DFT results

Formula; Symmetry; System; Functional; Calculated electronic band gap [eV]
VW₃; Immm, no. 71; on the lattice of TaW3; r2SCAN meta-GGA; 0.00
ordered Sc₀.₂₅Ga₀.₅Al₀.₂₅N; P4̄m2, no. 115; -; DFT (PBEsol); 2.23
Nb₄B₂SnAs; P6̄m2, no. 187; -; HSE06 hybrid DFT; 0.00
Sc₃ZnN; P6₃/m, no. 176; -; HSE06 hybrid DFT; 0.00
LiYSe2; I41/amd; on the lattice of LiYS2; HSEsol+SOC; 1.67
Zn2InAl3O8; R-3m; -; DFT (PBEsol); 2.77
K2NiF4-type Ba₂ZrO₄; -; -; HSE06 hybrid DFT; 4.62
Na₂CuSbS₄; I4̄2m, no. 121; -; mBJ; 1.15